Computed values

1. near-interface Si dangling bond backed by three Si, SiO2 on Si(001), located in Si, interface 2 at a distance of 0.8 Å: HSE06 (remark: one site in one model; this method failed its lab check) energy of the 0/-1 charge transition level above the valence-band maximum of silicon 0.82 eV
2. V_O near an interface of HfO2/SiO2/Si(110), in HfO2 (amorphous), distance 0.9 Å to the first SiO2–HfO2 boundary, interface 2, site with 3-fold hafnium coordination: TASK (remark: one site in one model; a metastable level in HSE06; the same calculation in HSE06 missed its lab check) energy of the +1/0 charge transition level above the valence-band maximum of silicon 0.56 eV